1. H adatom on clean Au(111), surface concentration 0.86E14 cm-2: rev-vdW-DF2 (remark: the real surface's reconstruction is left out) min. d(H–Au), adsorbate H to surface Au 1.88 Å